r2SCAN-D4/SMD//B3LYP-D4 run on aqueous cleavage of the Si-O bond of Si(CH3)(OH)2-OSiH3 (a cluster model of a low-k organosilicate) by water (helped by F⁻), associative pathway, 3 additional explicit waters, etchant concentration 1 mol/L (remark: this method missed its lab check) finished: Gibbs energy barrier at 25 °C (largest rise from the reactants or any minimum reached first) = 78.3 kJ/mol, log10 of the Eyring rate per bond in s⁻¹ (25 °C, 1 mol/L of etchant) = -0.9
rev-vdW-DF2//r2SCAN+rVV10 run on O/Pd(111) with 3.8 O atoms nm⁻² adsorbed on the originally clean surface, removal of one surface atom as Pd(g), 0.79 nm² slab cell (remark: not checked against measurements; an upper bound; its electronic state is in doubt; r2SCAN+rVV10's magnetism here may be an artefact) finished: removal energy (at the easiest site found, with any ligands taken from the surface) = 5.16 eV